Crystal, Space group, System, Functional, Remark, Result
hexagonal ThAl2, P6/mmm, -, r2SCAN, another defect is cheaper, energy of the cheapest swap of two unlike atoms 4.74 eV
cubic LiZn2Ga, Fm-3m, -, r2SCAN, -, density 5.94 g/cm³; energy above competing phases 70 meV/atom; cohesive energy 1.98 eV/atom; states at Fermi level 0.19 per eV per atom
orthorhombic Na3AlAs2, Ibam, -, HSE06, -, computed band gap 1.64 eV
monoclinic dibromodichlorosilane (SiBr2Cl2), P2_1/c, (110) surface, r2SCAN+rVV10, -, surface energy 0.09 J/m2
rhombohedral Pb4SnTeS4, R3m, -, HSE06, -, computed band gap 0.69 eV
trirutile zinc antimonate, -, -, "r2SCAN+rVV10, with faces that a learned potential relaxed and DFT didn't", -, "formation energy of a 5 nm particle, from slabs that a learned potential relaxed and DFT didn't -1.529 eV per atom"
zinc-blende SnGe, -, (110) surface, r2SCAN, -, surface energy 0.85 J/m2
tetragonal TiGeSe, P4/nmm, (001) surface, r2SCAN, -, surface energy 0.28 J/m2
L21 Ru2FeSi, -, (110) surface, r2SCAN, -, work function 4.66 eV
hexagonal Hf2Fe3Si, P6_3/mmc, -, r2SCAN, -, largest atomic moment 2.09 μB; magnetisation 0.61 T; size of the spin polarisation at Fermi level 15 %; lead of parallel spins over the best other order 10 meV per magnetic atom
tetragonal Lu2Cu3Ga5, P-4m2, -, r2SCAN, -, computed band gap 0.00 eV
tetragonal Zr4CoCu, P4/mcc, (101) surface, r2SCAN, -, surface energy 1.80 J/m2